Calculated properties

Q: What does r²SCAN give for tetragonal Al₇Ga₃ in I-4m2?
A: The formation energy per atom is 0.04 eV per atom.

Q: What does r²SCAN give for Sc2Be2P3 in R-3m?
A: The density is 3.08 g/cm^3, the energy relative to competing phases is 0 meV/atom, the cohesive energy of the solid is 4.79 eV per atom and the DOS at E_F is 0.18 per eV per atom.